Simulation summary

Formula, Symmetry, System, Theory, Remark, Result, experiment
ordered Ta0.75Nb0.25S2, -, nanosheet, DFT-PBEsol, -, "near-Fermi-level density of states (DOS, window half-width ≈ 0.4 eV) 0.618 states/eV per atom; Γ-point frequency of the computational cell's topmost phonon branch 389.4 cm^-1", -
ordered AlP0.25As0.25Sb0.5, "Cm, no. 8", "(010)-oriented surface, film thickness 8.3 Å", DFT-PBEsol, -, EA 4.31 eV, -
Cu3Se2, P-421m, "(100) surface, 12.5 Å film", vdW-DF2, doubtful: it includes the strain energy of another functional's geometry, surface energy σ 0.80 J/m2, -
MgP2S6Sn, "C2, no. 5", "nanosheet, 1 ML", HSE06@PBE, -, "theoretical direct gap Eg,dir 3.143 eV", -
silicon, -, "(111)-oriented surface, H-capped slab of thickness 18.9 Å", HSE06@PBE, -, theoretical energy band gap 1.44 eV, "bulk Si (diamond, Fd-3m): band gap 1.12 eV (300 K)"
zirconium diselenide, -, nanosheet, DFT-r2SCAN, -, ionisation energy 5.85 eV, -
GeSi11, "P3m1, no. 156", "neutral Ge vacancy defect (VGe), supercell of 48 atoms", DFT-PBE, doubtful, M_tot per cell 0.223 μB; max. atomic spin moment ms 0.043 μB, -
MgTe3Zn2, "P3m1, no. 156", -, PBE+D3(BJ), -, "theoretical direct gap Eg,dir 1.411 eV", -
SSb2Te2, "R3m, no. 160", "nanosheet, 1 ML", HSE06@PBE, doubtful, ionisation energy 5.81 eV, -
C2WZr, "P-6m2, no. 187", "(11-20)-oriented surface, film thickness 9.1 Å", DFT-PBEsol, -, mean NN distance 2.127 angstrom; film thickness measured between the outermost atomic centers 7.926 angstrom; min. internuclear distance 1.985 angstrom, -
ordered NiGe0.5Si0.5, "P21/m, no. 11", "(010)-oriented surface, film thickness 3.4 Å", DFT-PBE, -, surface energy σ 1.31 J/m2, -
BiI2LaO2, -, nanosheet, DFT-PBE, doubtful, EA 4.81 eV, -